Calculated properties

Q: What does DFT (r2SCAN) give for Y$_2$Ga$_4$Al$_3$ in Cmce, #64?
A: The shear modulus is 48.7 GPa, the Young's modulus is 122 GPa, the Poisson ratio is 0.25, the density is 5.23 g/cm³, the hydrostatic bulk modulus is 82.0 GPa and the universal anisotropy index is 0.11.

Task: estimate the DFT (r2SCAN) result for Mg$_{14}$GaSn in Amm2, #38.
Answer: electrons per atom (filled shells, Sn 5p) 3.8 and band centre from the Fermi level (filled shells, Sn 5p) -3.02 eV